Simulation summary

Compound	Space group	System	Functional	Remark	Initial-state Hf 4f binding-energy shift from the perfect crystal (one atom 2.7 Å from the defect's centre) [eV]
monoclinic HfO₂	#14	strontium–barium complex (Sr_Hf–Ba_Hf), charge state -2, at the O site coordinated by 3 Hf at 2.04–2.14 Å	r²SCAN	such values missed their lab check, which had only other elements	-0.18